NaTl-type LiGa (111) on a pyroxene-type BiGaO3 (001) substrate by r²SCAN+rVV10 with HSE06 band edges (remark: this method failed a lab check: a barrier's change between two metals on one substrate) → n-type SBH 0.272 eV, p-type SBH 2.67 eV